Q: What does PET-OMat-S (machine-learned potential) give for Al2Zn3Cu4 (P-3m1)?
A: The lowest zone-center optical phonon frequency (negative if imaginary) is 60.11 cm⁻¹.

Task: estimate the GGA-PBEsol result for InZr2N (Cmcm).
Answer: lowest zone-center optical phonon frequency (negative if imaginary) 53.92 cm⁻¹

Q: What does BEEF-vdW give for Au2SrP (I-4m2)?
A: The lowest zone-center optical phonon frequency (negative if imaginary) is 53.50 cm⁻¹.

Task: estimate the GGA-PBEsol result for BiGaSr (Pnma).
Answer: lowest zone-center optical phonon frequency (negative if imaginary) 20.50 cm⁻¹

Q: What does MACE-MPA-0 (machine-learned potential) give for LaCa4Sr2 (P3m1)?
A: The lowest zone-center optical phonon frequency (negative if imaginary) is 21.20 cm⁻¹.

Task: estimate the PET-OMat-S (machine-learned potential) result for Mg2PbS3 (P-3m1).
Answer: lowest zone-center optical phonon frequency (negative if imaginary) 67.66 cm⁻¹

Q: What does GGA-PBEsol give for Hf6AgSb2 (P-62m)?
A: The lowest zone-center optical phonon frequency (negative if imaginary) is 84.19 cm⁻¹.

Q: What does MACE-MPA-0+D3(BJ) (machine-learned potential) give for AlIrBaO6 (P312)?
A: The lowest zone-center optical phonon frequency (negative if imaginary) is 80.54 cm⁻¹.

Task: estimate the SevenNet-0+D3(BJ) (machine-learned potential) result for Ca4O3F2 (C2/m).
Answer: lowest zone-center optical phonon frequency (negative if imaginary) 117.3 cm⁻¹

Task: estimate the PET-OMat-S (machine-learned potential) result for Ir2Zn2B (P4/mbm).
Answer: lowest zone-center optical phonon frequency (negative if imaginary) 50.41 cm⁻¹

Q: What does GGA-PBEsol give for ZnAuLaCa (F-43m)?
A: The lowest zone-center optical phonon frequency (negative if imaginary) is 62.27 cm⁻¹.

Task: estimate the DFT-LDA result for At2Br (C2).
Answer: lowest zone-center optical phonon frequency (negative if imaginary) 18.03 cm⁻¹

Q: What does GGA-PBEsol give for CaAs2 (P21/m)?
A: The lowest zone-center optical phonon frequency (negative if imaginary) is 69.57 cm⁻¹.

Q: What does PET-OMAD-S (machine-learned potential) give for Pt5Y4Ca (P4/mmm)?
A: The lowest zone-center optical phonon frequency (negative if imaginary) is 32.99 cm⁻¹.

Task: estimate the SevenNet-0 (machine-learned potential) result for Y2Sb (I4/mmm).
Answer: lowest zone-center optical phonon frequency (negative if imaginary) 59.75 cm⁻¹

Q: What does GGA-PBEsol give for MnY6As2 (P-62m)?
A: The lowest zone-center optical phonon frequency (negative if imaginary) is 70.80 cm⁻¹.

Task: estimate the SevenNet-l3i5 (machine-learned potential) result for Ti2PbO5 (Pmmn).
Answer: lowest zone-center optical phonon frequency (negative if imaginary) 28.18 cm⁻¹

Q: What does GGA-PBEsol give for SrIrRh2Ga4 (R-3m)?
A: The lowest zone-center optical phonon frequency (negative if imaginary) is 88.40 cm⁻¹.

Q: What does PET-OMat-S (machine-learned potential) give for Sc2GeN (P63/mmc)?
A: The lowest zone-center optical phonon frequency (negative if imaginary) is 84.74 cm⁻¹.

Q: What does GGA-PBEsol give for Zr2HfN (Immm)?
A: The lowest zone-center optical phonon frequency (negative if imaginary) is 129.4 cm⁻¹.

Task: estimate the GGA-PBEsol result for Ga6YCa2 (P6/mmm).
Answer: lowest zone-center optical phonon frequency (negative if imaginary) 39.30 cm⁻¹

Q: What does GGA-PBEsol give for Nb2YB6 (P6/mmm)?
A: The lowest zone-center optical phonon frequency (negative if imaginary) is 209.0 cm⁻¹.

Q: What does GGA-PBEsol give for Sc4MgC2S (P-6m2)?
A: The lowest zone-center optical phonon frequency (negative if imaginary) is 78.72 cm⁻¹.

Q: What does SevenNet-l3i5+D3(BJ) (machine-learned potential) give for HfPt2S2Se4 (C2/m)?
A: The lowest zone-center optical phonon frequency (negative if imaginary) is 25.44 cm⁻¹.

Task: estimate the PET-MAD-S 1.6 (machine-learned potential) result for Cs2SiH6 (P-3m1) (remark: doubtful: it relaxed to a cell whose proportions differ from the given one's by over 8%).
Answer: lowest zone-center optical phonon frequency (negative if imaginary) 64.98 cm⁻¹

Q: What does GGA-PBEsol give for CdPb4S3Se2 (I4mm)?
A: The lowest zone-center optical phonon frequency (negative if imaginary) is 17.29 cm⁻¹.

Task: estimate the PET-MAD-S 1.6 (machine-learned potential) result for RhLa3Se2 (I4/mmm).
Answer: lowest zone-center optical phonon frequency (negative if imaginary) 57.80 cm⁻¹

Task: estimate the r2SCAN meta-GGA result for Ni2CoV2Si4 (I4mm).
Answer: lowest zone-center optical phonon frequency (negative if imaginary) 128.3 cm⁻¹

Q: What does GGA-PBEsol give for ZrVCN (R-3m)?
A: The lowest zone-center optical phonon frequency (negative if imaginary) is 98.34 cm⁻¹.

Task: estimate the GGA-PBEsol result for ordered AlP0.6As0.2Sb0.2 (R3m).
Answer: lowest zone-center optical phonon frequency (negative if imaginary) 44.67 cm⁻¹

Task: estimate the GGA-PBEsol result for Ga2RuY6 (P-62m).
Answer: lowest zone-center optical phonon frequency (negative if imaginary) 66.26 cm⁻¹

Q: What does SevenNet-l3i5+D3(BJ) (machine-learned potential) give for ordered BeSn0.5Ge0.5P2 (I-4)?
A: The lowest zone-center optical phonon frequency (negative if imaginary) is 103.2 cm⁻¹.